Computed values

Calculations on CsScPuBr6 [P312] with r2SCAN+U yield an average volume of cesium atoms by Bader partitioning of 40.5 Å^3, an average volume of scandium atoms by Bader partitioning of 11.2 Å^3, an average volume of plutonium atoms by Bader partitioning of 23.9 Å^3 and an average volume of bromine atoms by Bader partitioning of 41.7 Å^3.
Calculations on SrIn4Se7 [Pmn21] with r2SCAN+rVV10 yield a me* along a of 0.18 mₑ, an electron effective mass along b of 0.22 mₑ and an electron m* (∥ c) of 0.24 mₑ.